DFT results

hybrid DFT (HSE06) run on Pb6S2TeSe3 in Amm2 (remark: doubtful: the cell and its end members may not have kept one structure) finished: Pb3SSe2–Pb3STe2 mixing energy (I4/mmm endmembers as reference) = 12.51 meV per atom